Crystal & Space group & System & Functional & Remark & Result \\
\hline
W & Im-3m & H migration by the interstitial mechanism, no tunneling & r2SCAN+rVV10 + harmonic transition-state theory on rescaled r2SCAN geometries and vibrations & the same calculation in r2SCAN missed its lab check on activation energies & log10 of the diffusivity in m²/s (100 °C) -9.6; log10 of the diffusivity in m²/s (400 °C) -8.3; log10 of the diffusivity in m²/s (800 °C) -7.7; activation energy of diffusion (Arrhenius slope at 400 °C) 0.22 eV; log10 of the diffusion prefactor D0 in m²/s (400 °C) -6.7 \\
additional O atom in a-W4N & - & without quantum tunnelling, averaged across cells & PBEsol + harmonic transition-state theory on rescaled r2SCAN geometries and vibrations & not checked against measurements; the glass itself settled at a site, which makes this unsure; a most stable site has a host atom moved to another place, and a lower one may have been missed; for H in metallic glasses such barriers are mostly above the measured ones; a learned potential made the glass; may be off by several orders of magnitude & log10 of the diffusivity in m²/s (25 °C) -42.6; log10 of the diffusivity in m²/s (100 °C) -35.4; log10 of the diffusivity in m²/s (400 °C) -22.5 \\
Al2 Au1 & Fm-3m & hydrogen interstitial migration, over-barrier hopping only & r2SCAN + harmonic transition-state theory & not checked against measurements; rough, as the barrier is comparable to kT & log10 of the diffusivity in m²/s (100 °C) -8.1; log10 of the diffusivity in m²/s (400 °C) -7.9; log10 of the diffusivity in m²/s (800 °C) -7.8; activation energy of diffusion (Arrhenius slope at 400 °C) 0.03 eV; log10 of the diffusion prefactor D0 in m²/s (400 °C) -7.6 \\
Ni & Fm-3m & Cl migration by the interstitial mechanism, ferromagnetic & r2SCAN + harmonic transition-state theory on rescaled RPBE geometries and vibrations & not checked against measurements; this functional tends to overestimate metals' moments; most of the impurity would be trapped at vacancies, so a measured diffusivity would be lower & log10 of the diffusivity in m²/s (100 °C) -10.8; log10 of the diffusivity in m²/s (400 °C) -8.8; log10 of the diffusivity in m²/s (800 °C) -7.9; activation energy of diffusion (Arrhenius slope at 400 °C) 0.33 eV; log10 of the diffusion prefactor D0 in m²/s (400 °C) -6.3 \\